| Formula | Space group | Theory | Result |
|---|---|---|---|
| CaLaPd2Zn2 | P-3m1, trigonal | r2SCAN meta-GGA | EFG tensor eigenvalue V_zz for Zn 8.42 ×10²¹ V/m²; EFG asymmetry (Zn) 0.00; absolute value of the nuclear quadrupole coupling constant of zinc 24.8 MHz; Zn NQR frequency ν_NQR (highest line) 7.45 MHz |
| Ca2TiNi3As4 | P-4m2, tetragonal | r2SCAN meta-GGA | EFG tensor eigenvalue V_zz for Ca 0.23 ×10²¹ V/m²; EFG asymmetry (Ca) 0.80; absolute value of the nuclear quadrupole coupling constant of calcium 0.228 MHz; Ca NQR frequency ν_NQR (highest line) 0.045 MHz; EFG tensor eigenvalue V_zz for Ti 0.89 ×10²¹ V/m²; EFG asymmetry (Ti) 0.00 |
| Ba6As2NSe | P21/c, monoclinic | r2SCAN+rVV10 | EFG tensor eigenvalue V_zz for As -3.40 ×10²¹ V/m²; EFG asymmetry (As) 0.84; absolute value of the nuclear quadrupole coupling constant of arsenic 25.5 MHz; As NQR frequency ν_NQR (highest line) 14.2 MHz; EFG tensor eigenvalue V_zz for N 0.89 ×10²¹ V/m²; EFG asymmetry (N) 0.55 |
| Rb2SiTeSeS | C2/m, monoclinic | r2SCAN+rVV10 | EFG tensor eigenvalue V_zz for S -12.8 ×10²¹ V/m²; EFG asymmetry (S) 0.55; absolute value of the nuclear quadrupole coupling constant of sulfur 21.4 MHz; S NQR frequency ν_NQR (highest line) 11.2 MHz |
| C18H11BF2N2O2 | P21, monoclinic | r2SCAN+rVV10 | EFG tensor eigenvalue V_zz for B -0.37 ×10²¹ V/m²; EFG asymmetry (B) 0.98; absolute value of the nuclear quadrupole coupling constant of boron 0.364 MHz; B NQR frequency ν_NQR (highest line) 0.209 MHz |
| CuSbF7 | Imma | r2SCAN+U | EFG tensor eigenvalue V_zz for Cu 24.7 ×10²¹ V/m²; EFG asymmetry (Cu) 0.01; absolute value of the nuclear quadrupole coupling constant of copper 131 MHz; Cu NQR frequency ν_NQR (highest line) 65.7 MHz; EFG tensor eigenvalue V_zz for Sb -12.6 ×10²¹ V/m²; EFG asymmetry (Sb) 0.27 |
| ScIr2 | P63/mmc, hexagonal | r2SCAN meta-GGA | EFG tensor eigenvalue V_zz for Sc -0.07 ×10²¹ V/m²; EFG asymmetry (Sc) 0.00; absolute value of the nuclear quadrupole coupling constant of scandium 0.372 MHz; Sc NQR frequency ν_NQR (highest line) 0.080 MHz |
| KCa2BiCl8 | P2/m, monoclinic | r2SCAN+rVV10 | EFG tensor eigenvalue V_zz for K 1.08 ×10²¹ V/m²; EFG asymmetry (K) 0.99; absolute value of the nuclear quadrupole coupling constant of potassium 1.58 MHz; K NQR frequency ν_NQR (highest line) 0.910 MHz; EFG tensor eigenvalue V_zz for Ca 1.11 ×10²¹ V/m²; EFG asymmetry (Ca) 0.91 |
| SrAg2SiSe2S2 | C2, monoclinic | r2SCAN meta-GGA | EFG tensor eigenvalue V_zz for Si 1.05 ×10²¹ V/m²; EFG asymmetry (Si) 0.40; EFG tensor eigenvalue V_zz for Se 22.3 ×10²¹ V/m²; EFG asymmetry (Se) 0.68; EFG tensor eigenvalue V_zz for S 9.52 ×10²¹ V/m²; EFG asymmetry (S) 0.70 |
| Ca3NiGe3 | C2/m | r2SCAN meta-GGA | EFG tensor eigenvalue V_zz for Ni 2.76 ×10²¹ V/m²; EFG asymmetry (Ni) 0.05; absolute value of the nuclear quadrupole coupling constant of nickel 10.8 MHz; Ni NQR frequency ν_NQR (highest line) 5.41 MHz |
| MnNi4Zn7 | P-1 | r2SCAN meta-GGA | EFG tensor eigenvalue V_zz for Mn -4.01 ×10²¹ V/m²; EFG asymmetry (Mn) 0.35; absolute value of the nuclear quadrupole coupling constant of manganese 32.0 MHz; Mn NQR frequency ν_NQR (highest line) 9.37 MHz |
| Co2Rh5Pt5 | C2/m, monoclinic | r2SCAN meta-GGA | EFG tensor eigenvalue V_zz for Co 4.51 ×10²¹ V/m²; EFG asymmetry (Co) 0.27; absolute value of the nuclear quadrupole coupling constant of cobalt 45.8 MHz; Co NQR frequency ν_NQR (highest line) 9.75 MHz |